{"compound": "a-Al2O3 with an OH site density of 7.2 sites/nm²", "system": "reaction C8H17S* + H2 → OctSH + H* at a full inhibitor layer of 1-octanethiol (bound by OctSH + OH* → C8H17S* + H2O; 4.5 per nm²), 1.11 nm² cell", "method": "r2SCAN+rVV10", "remark": "one patch of a glass that a learned potential made; the slab has a lower form", "H-Al distance of the bond formed in the reaction, in the product geometry [Å]": 1.59}
{"compound": "bare Mo(110)", "system": "H2 adsorbed on a full inhibitor layer of butanoic acid (bound by nPrCOOH → C4H7O* + O* + ½ H2; 3.9 per nm²), 1.54 nm² cell", "method": "r2SCAN+rVV10", "shortest distance from the molecule's H to the surface's Mo [Å]": 1.83, "relative lengthening of the adsorbate's most stretched H-H bond on adsorption [%]": 19, "adsorbate net charge from Bader analysis [e]": -0.14}
{"compound": "a-Si3N4 slab terminated by NH2 (4.3 nm⁻²) and NH (4.3 nm⁻²)", "system": "reaction [C8H17O3P]H* + Ru(EtCp)2 → [C8H17O3P]Ru(EtCp)* + EtCpH (Ru(EtCp)2 = bis(ethylcyclopentadienyl)ruthenium) at a full inhibitor layer of octylphosphonic acid (bound by OctPO3H2 + NH2* → PC8H18O3* + NH3; 4.3 per nm²), less one molecule per cell,, 1.16 nm² cell, gas at 10 Pa", "method": "transition-state theory on ωB97M-V//r2SCAN+rVV10", "remark": "not checked against measurements; from a constrained structure, not a true saddle; its edge-sharing tetrahedra may be unusually reactive; one patch of a glass that a learned potential made; the reference layer relaxed to a lower form; the slab has a lower form; with estimated vibrations", "Arrhenius activation energy referenced to the adsorbed state at 250 °C [eV]": 1.78, "lg(k/s⁻¹) for the reaction starting from the adsorbed state, 250 °C": -4.2, "log10 of the reverse rate constant in s⁻¹ at 250 °C": 10.5, "log10 of the site-normalised forward rate (s⁻¹) at 250 °C, reverse step neglected": -12.4}
{"compound": "a-HfO2 with an OH site density of 6.7 sites/nm²", "system": "reaction O-H* + Hf(NMe2)4 → O-Hf(NMe2)3* + HNMe2 (Hf(NMe2)4 = tetrakis(dimethylamido)hafnium) at a full inhibitor layer of butanoic acid (bound by nPrCOOH + OH* → C4H7O2* + H2O; 5.0 per nm²), 1.19 nm² cell, gas at 10 Pa", "method": "transition-state theory on ωB97M-V//r2SCAN+rVV10", "remark": "not checked against measurements; from a constrained structure, not a true saddle; one patch of a glass that a learned potential made; the final products' energy is unknown; with estimated vibrations", "log10 of the net rate per site in s⁻¹ at 150 °C, ignoring competing reactions": -62.4, "log10 of the net rate per site in s⁻¹ at 250 °C, ignoring competing reactions": -51.5, "log10 of the net rate per site in s⁻¹ at 350 °C, ignoring competing reactions": -44.1}
{"compound": "amorphous-like RuO2 layer on Ru(0001) with 3.8 surface OH per nm² (modelling Ru's native oxide)", "system": "reaction [C6H6N]* + MoCl5 → Cl* + [C6H6N]MoCl4 at a full inhibitor layer of aniline (bound by aniline + OH* → C6H6N* + H2O; 3.8 per nm²), 1.57 nm² cell, gas at 10 Pa", "method": "transition-state theory on r2SCAN+rVV10", "remark": "not checked against measurements; a structure isn't fully relaxed; from a constrained structure, not a true saddle; one patch of a glass that a learned potential made; the adsorbed precursor is ionized, so this holds only at about one per cell; with estimated vibrations", "Arrhenius activation energy referenced to the adsorbed state at 400 °C [eV]": 1.10, "log10(A / s⁻¹) for the reaction from the adsorbed state at 400 °C": 11.0, "lg(k/s⁻¹) for the reaction starting from the adsorbed state, 400 °C": 2.8}
{"compound": "a-TiO2 (4.1 OH nm⁻²) bearing O-Mo(CO)3(cht·H)* from O-H* + Mo(cht)(CO)3 → O-Mo(CO)3(cht·H)*", "system": "reaction Mo(CO)3(cht·H)* + H2 → MoH(CO)3(cht·H)* + H* (with that H on an atom that held the fragment), 1.46 nm² cell", "method": "r2SCAN+rVV10", "remark": "not checked against measurements; a higher saddle may lie on the way; one patch of a glass that a learned potential made", "energy barrier with respect to the adsorbed state [eV]": 1.12, "energy of the transition state with respect to the separated reactants [eV]": 0.99}
{"compound": "Si-H-terminated α-cristobalite SiO2(101) (4.9 groups/nm²)", "system": "reaction Ru(PhEt)(Et-chd) → Ru(PhEt)* + Et-chd (with further changes of bonds; Ru(PhEt)(Et-chd) = (1-ethyl-1,4-cyclohexadiene)(ethylbenzene)ruthenium), 1.63 nm² cell, gas at 10 Pa", "method": "transition-state theory on rev-vdW-DF2//r2SCAN+rVV10", "remark": "this method missed its lab check on sticking probabilities; a lower path may exist; an upper limit; from a constrained structure, not a true saddle; other bonds change too; with estimated vibrations", "log10 of the net rate per site in s⁻¹ at 150 °C, ignoring competing reactions": -13.0, "log10 of the net rate per site in s⁻¹ at 250 °C, ignoring competing reactions": -10.6, "log10 of the net rate per site in s⁻¹ at 350 °C, ignoring competing reactions": -9.0, "log10 of the net rate per site in s⁻¹ at 450 °C, ignoring competing reactions": -7.8}
{"compound": "clean (0001) surface of ruthenium", "system": "tricarbonyl(trimethylenemethane)ruthenium adsorbed on a full inhibitor layer of 1,2-ethanedithiol (bound by ethanedithiol → C2H5S2* + ½ H2; 3.2 per nm²), 1.57 nm² cell", "method": "optB88-vdW//r2SCAN+rVV10", "remark": "not checked against measurements", "E_ads of the molecule (negative = bound) [eV]": -0.52}
{"compound": "amorphous WO3 slab with a surface OH density of 4.1 per nm², modeling the native oxide on tungsten", "system": "MoCl5 adsorbed on a full inhibitor layer of 3-hexyne (bound by hexyne + H* → C6H11*; 2.7 per nm²), less one molecule per cell,, 1.46 nm² cell", "method": "transition-state theory on HSE06-D3(BJ)//r2SCAN+rVV10", "remark": "not checked against measurements; one patch of a glass that a learned potential made; with estimated vibrations", "molecular desorption activation energy from the local Arrhenius slope at 400 °C [eV]": 0.90, "log10[k_des,mol (s⁻¹)] at 250 °C": 9.4, "log10[k_des,mol (s⁻¹)] at 400 °C": 11.4, "log10[k_des,mol (s⁻¹)] at 550 °C": 12.6}
{"compound": "TiN(111), with a full layer of O in the places of the next N, and H on one O in three, carrying the product of O-H* + Mo(MeCp)(CO)2(NO) → O-Mo(CO)2(NO)* + MeCpH", "system": "H2 adsorbed, 0.93 nm² cell", "method": "r2SCAN+rVV10", "interatomic distance of the closest molecule–surface hydrogen–hydrogen pair [Å]": 2.13, "adsorbate net charge from Bader analysis [e]": 0.01}
{"compound": "clean (110) surface of tungsten", "system": "reaction Mo(cht)(CO)3 → C10H7MoO3* + H* (by C-H scission; Mo(cht)(CO)3 = tricarbonyl(cycloheptatriene)molybdenum) at a full inhibitor layer of ethanol (bound by EtOH → C2H5O* + ½ H2; 6.7 per nm²), 1.48 nm² cell, gas at 10 Pa", "method": "transition-state theory on r2SCAN+rVV10", "remark": "not checked against measurements; an unconfirmed saddle; the inhibitors move aside, over an unknown barrier; with estimated vibrations", "log10(A / s⁻¹) for the reaction from the adsorbed state at 250 °C": 9.4}
{"compound": "wurtzite CoO(0001) with 5.7 bridging OH per nm² (a model of native cobalt oxide)", "system": "H2O adsorbed on a full inhibitor layer of (dimethylamino)trimethylsilane (bound by SiMe3(NMe2) + H* → SiC3H9* + C2H7N; 2.8 per nm²), 1.40 nm² cell, gas at 10 Pa", "method": "transition-state theory on optB88-vdW//r2SCAN+rVV10", "remark": "r2SCAN+rVV10 missed its lab check on layers' densities and losses; includes a rearrangement of the surface; this method nearly closes the oxide's gap", "log₁₀ of the equilibrium fractional surface coverage of the undissociated molecule at 250 °C, reactions excluded": -8.4}
{"compound": "Si-OH/Ge-H-terminated Si0.5Ge0.5(100), every dimer having OH on its Si and H on its Ge, on alternate sides of the row", "system": "reaction O-H* + MoF6 → O-MoF5* + HF, 1.22 nm² cell, gas at 10 Pa", "method": "transition-state theory on rev-vdW-DF2//r2SCAN+rVV10", "remark": "this method missed its lab check on sticking probabilities; an electron probably moves on adsorption; one random arrangement of the alloy", "log10 of the net rate per site in s⁻¹ at 150 °C, ignoring competing reactions": 3.2, "log10 of the net rate per site in s⁻¹ at 250 °C, ignoring competing reactions": 2.5, "log10 of the net rate per site in s⁻¹ at 350 °C, ignoring competing reactions": 2.0, "log10 of the net rate per site in s⁻¹ at 450 °C, ignoring competing reactions": 1.7}
{"compound": "clean (0001) surface of cobalt", "system": "reaction CoCp(CO)2 → Co(CO)2* + C5H5* (CoCp(CO)2 = dicarbonyl(cyclopentadienyl)cobalt), 0.84 nm² cell", "method": "RPBE//r2SCAN+rVV10", "remark": "r2SCAN+rVV10 missed its lab check on barriers; a higher saddle may lie on the way; a lower path may exist; a structure isn't fully relaxed; an unconfirmed saddle; other bonds change too", "energy barrier with respect to the adsorbed state [eV]": 0.77, "energy of the transition state with respect to the separated reactants [eV]": 0.21, "greatest barrier out of a local minimum on the reaction path [eV]": 0.03}
{"compound": "amorphous Ta2O5 with 4.7 OH per nm², carrying the product of O-H* + MoCp2H2 → O-MoH(C5H5)2* + H2", "system": "reaction MoH(C5H5)2* + H2 → MoH2(C5H5)2* + H* (with that H on an atom that held the fragment, and then MoC10H12 leaves to the gas), 1.27 nm² cell, gas at 10 Pa", "method": "transition-state theory on r2SCAN+rVV10", "remark": "not checked against measurements; one patch of a glass that a learned potential made; the precursor's own reaction is doubtful; the slab has a lower form", "E_a for desorption of the gaseous product (Arrhenius, 250 °C) [eV]": 1.23, "log10 of the prefactor of desorption of the gaseous product in s⁻¹ at 250 °C": 18.5, "log10 k_des (k_des in s⁻¹) for the gaseous product at 250 °C": 6.7}
{"compound": "clean (100) surface of copper", "system": "tetrakis(dimethylamido)hafnium adsorbed on a full inhibitor layer of aniline (bound by aniline → C6H6N* + ½ H2; 3.9 per nm²), 1.01 nm² cell", "method": "optB88-vdW//r2SCAN+rVV10", "remark": "not checked against measurements", "E_ads of the molecule (negative = bound) [eV]": -1.03}